When an In atom (bonded to 6 O at 2.13 to 2.27 Å) in amorphous In2O3 (defect-free, quenched sample 5) is calculated with LAK on r²SCAN geometries (remark: such values missed their lab check, which had only other elements; a learned potential made the glass), the ¹¹⁵In NMR quadrupolar coupling parameter C_Q is 149 MHz. When gaseous WCl5(OEt) (name: pentachloro(ethoxo)tungsten) is calculated with G0W0@ωB97X-D3(BJ)//ωB97X-D3(BJ) (remark: not checked against measurements), the negative of the energy of occupied level 19 relative to vacuum, counted from the highest, degenerate levels grouped is 24.8 eV, the negative of the energy of occupied level 20 relative to vacuum, counted from the highest, degenerate levels grouped is 25.0 eV, the negative of the energy of occupied level 21 relative to vacuum, counted from the highest, degenerate levels grouped is 25.5 eV and the negative of the energy of occupied level 22 relative to vacuum, counted from the highest, degenerate levels grouped is 32.2 eV.